Formula, Space group, Case, Method, Result, experiment
CuSnO2, -, "atomically thin sheet, biaxially strained in plane by +1.5%", DFT (PBEsol), lowest zone-centre optic mode frequency (negative when imaginary) 150.3 1/cm, -
MnFe3, "P4/mmm, tetragonal", -, MACE-MPA-0 (machine-learned potential), lowest zone-centre optic mode frequency (negative when imaginary) 151.4 1/cm, -
Ge2ZrTiO6, "P4mm, tetragonal", -, DFT-LDA, lowest zone-centre optic mode frequency (negative when imaginary) -183.5 1/cm, -
Ta2MoIn, Fm-3m, -, PET-OMat-S (machine-learned potential), lowest zone-centre optic mode frequency (negative when imaginary) 85.19 1/cm, -
ceria (CeO2), -, ε_biax = +1% in the (111) plane, DFT (PBEsol), lowest zone-centre optic mode frequency (negative when imaginary) 268.9 1/cm; ε∞ (isotropic average) 7.846; long-wavelength refractive index n∞ averaged over polarisation directions 2.801; extraordinary minus ordinary refractive index 0.045, "unstrained CeO2 (cubic, Fm-3m): refractive index 2.2 (at 5000 nm); unstrained CeO2 (fluorite, Fm-3m): electronic permittivity 5.31"
Ga2Al2Sb3As, "Fmm2, orthorhombic", -, PET-OMat-S (machine-learned potential), lowest zone-centre optic mode frequency (negative when imaginary) 63.39 1/cm, -
Zr3GeO8, "P-43m, cubic", -, rigid-ion Morse (force field), lowest zone-centre optic mode frequency (negative when imaginary) -61.89 1/cm, -
B2NAs, "P-6m2, hexagonal", keeping the B2NP lattice, rev-vdW-DF2, lowest zone-centre optic mode frequency (negative when imaginary) -413.3 1/cm, -